Simulation summary

Within ωB97M-V//r²SCAN+rVV10, the reaction N-H* + Hf(OiPr)4 → N-Hf(OiPr)3* + iPrOH (Hf(OiPr)4 = tetraisopropoxohafnium) at a full inhibitor layer of acetic acid (bound by AcOH + NH2* → C2H3O2* + NH3; 4.3 per nm²), less one molecule per cell, on amorphous Si₃N₄, surface groups: 4.3 NH₂/nm² + 4.3 NH/nm² (1.16 nm² cell) (remark: not checked against measurements; crowded by its periodic images; its edge-sharing tetrahedra may be unusually reactive; one patch of a glass that a learned potential made; the slab has a lower form) is found to have an activation barrier (from the adsorbed state) of 1.05 eV.

Within CCSD(T)//ωB97X-D3(BJ), the reaction BH₂(CF₃)(g) → BH(CF₃)(g) + H(g) (remark: not checked against measurements) is found to have a bond dissociation energy at 0 K of 4.56 eV.

Within PBE0-D3(BJ)//ωB97X-D3(BJ), the gas-phase dissociative electron attachment e⁻ + SiHMe(OEt) → SiH(OEt) + CH3⁻ (remark: not checked against measurements) is found to have a thermochemical threshold energy at 0 K of 2.46 eV.

The reaction Hf(CH3)* + F* + Al(CH3)3(g) → Hf(CH3)2* + AlF(CH3)2(g) at a top Hf atom (originally bonded to 6 F) on amorphous HfF₄ (1.39 nm² cell) was studied in r²SCAN+rVV10 (remark: not checked against measurements; one site of one small amorphous model), where its reaction energy of the ligand's uptake equals 0.30 eV.

one oxygen atom introduced into the amorphous Ru₇₂B₂₈ structure (in one cell, at the most stable site, with nearby atoms B 1.40, B 1.44, Ru 2.03 Å away, without zero-point energy) was studied in PBEsol on rescaled r²SCAN geometries (remark: not checked against measurements; a learned potential made the glass), where its solution energy at the most stable site (per atom, from triplet O2 gas) equals -0.78 eV.

Within rev-vdW-DF2, the reaction Ni(CO)4* → Ni(CO)3* + CO* on Ni/Si-terminated NiSi(111) precovered with 2.6 Si per nm² (1.16 nm² cell) (remark: this method missed its lab check on clean surfaces' barriers; only an estimate, as no saddle converged) is found to have an activation barrier from the adsorbed reactant of 0.70 eV and an energy of the transition state relative to the gas-phase reactant of 0.31 eV.

Within harmonic transition-state theory on r²SCAN+rVV10//rev-vdW-DF2, the reaction Mo(N(CH3)2)4* → Mo(N(CH3)2)3* + N(CH3)2* on Mo(110) precovered with 4.6 O per nm² (1.75 nm² cell) (remark: the same calculation in rev-vdW-DF2 missed its lab check on clean surfaces' barriers; the barrier may be too high, as the path starts above the reactants' lowest state; the saddle has no imaginary mode on a rigid slab; may be too fast, as any rise to the separated fragments isn't counted) is found to have a log10 of the forward rate constant in s⁻¹ (200 °C) of 8.2, a log10 of the forward rate constant in s⁻¹ (300 °C) of 8.9, a log10 of the forward rate constant in s⁻¹ (400 °C) of 9.5 and a log10 of the reaction probability per collision from the gas (300 °C, if the layer doesn't block it) of 0.0.

Vacancy-mediated migration of Co in vanadium nitride (VN) (P6̄m2) (on V's site, paired with a vacancy of V, rich limits set by the pure elements or spontaneous vacancies, ignoring other compounds) was studied in r²SCAN (remark: this method missed its lab check; diffusion in real samples may be far faster), where its activation energy of diffusion with equilibrium vacancies (V-rich) equals 6.58 eV and its activation energy of diffusion with equilibrium vacancies (N-rich) equals 3.87 eV.

CCHCHCHC(C)CHC* + O* -> CCHC(C)CHCCHC* + OH* on Ru (101̄1) was studied in r²SCAN+rVV10//rev-vdW-DF2 (remark: not checked against measurements), where its reaction energy (each species adsorbed separately) equals 0.12 eV.

the gas-phase dissociation GaHEt → GaEt + H was studied in ωB97M-V//ωB97X-D3(BJ) (remark: not checked against measurements), where its bond dissociation energy at 0 K equals 1.62 eV.

Within r²SCAN with HSE06 band edges, W on Ba's site in tetragonal BaTiO3 (P4mm) (remark: the perfect host is probably unstable at 0 K; spin-orbit coupling matters here, and is left out; less sure for a partly filled d or f shell; a charge may not be stable; the host's gap is unsure) is found to have a transition level above valence band (+4/+3) of 2.34 eV, a transition level below conduction band (+4/+3) of 0.97 eV, a transition level above valence band (+3/+2) of 2.52 eV and a transition level below conduction band (+3/+2) of 0.79 eV.

the gas-phase reaction Te(NEt2)2 + H2O → Te(NEt2)(OH) + HNEt2 was studied in ωB97M(2)//PBE0-D3(BJ) (remark: not checked against measurements; the barrier from the reactants' complex may be much higher), where its activation enthalpy at 298 K (one step, from separated reactants) equals 33.3 kJ/mol.